Calculated properties

(100)-oriented Rb2AgAuH6 surface (I4/mmm, No. 139), film 5.8 angstroms in thickness
functional: DFT (PBEsol)
surface energy: 0.18 J/m²